First-principles data

r2SCAN gives the (001) surface of Nd5Ir2Bi in I4/mcm, no. 140 a vacuum work function of 3.61 eV.
r2SCAN gives the (011) surface of Fe4Pd in Fmmm, no. 69 a vacuum work function of 4.30 eV.
HSE06 gives Sr3PtSb2 in Pnma a calculated band gap of 0.37 eV.
r2SCAN gives Ca3AuSn3 in Imm2, no. 44 a D_calc of 5.50 g cm⁻³, an energy relative to the most stable decomposition products of 78 meV/atom, an atomisation energy per atom of 3.47 eV/atom and an electronic density of states at the Fermi level N(EF) of 0.40 per eV per atom.
r2SCAN predicts that CuMg26Se27 in Fm-3m, no. 225 has an average volume per atom of 20.4 Å^3/atom.
r2SCAN gives Ti4SnO10 in Cmmm a D_calc of 4.84 g cm⁻³, an energy relative to the most stable decomposition products of 25 meV/atom and an atomisation energy per atom of 6.37 eV/atom.
RPBE gives the (010) surface of CrB-type LaGa in Cmcm a RPBE-calculated oxygen adsorption energy ΔE_O* of -1.63 eV, a CO adsorption energy (RPBE) of -0.96 eV and a DFT-RPBE adsorption energy of atomic oxygen minus that of CO of -0.68 eV.
r²SCAN+rVV10 predicts that CuHg2AlTe4 in I-42m, no. 121 has an average volume per atom of 30.6 Å^3/atom.